Calculated properties

| formula | space group | system | functional | result |
|---|---|---|---|---|
| NaMg2AlSe4 | I-42m | - | DFT (PBEsol) | lowest zone-center optical phonon frequency (negative if imaginary) 63.04 1/cm; relative permittivity ε_r (electronic contribution, averaged over directions) 4.763; orientationally averaged refractive index in the long-wavelength limit 2.182; birefringence (n_e − n_o) 0.021 |
| tetragonal Hf4Rh3Ru | I4/mmm, #139 | - | DFT (PBEsol) | C33 235.8 GPa; C44 65.70 GPa; VRH Poisson's ratio 0.388; isotropic aggregate V_P 4.325 km s⁻¹; transverse acoustic velocity v_T in polycrystalline form 1.849 km s⁻¹; θ_D from elastic constants 242.9 K |
| HfZrAg | P4/nmm | neutral O interstitial, 24-atom cell | DFT (r2SCAN) | largest displacement of a host atom 0.043 Å |
| tetragonal Ba2Zn | I4/mmm, #139 | (110) slab, 14.3 Å film | PET-OMat-S (machine-learned potential) | surface energy σ 0.27 J/m^2 |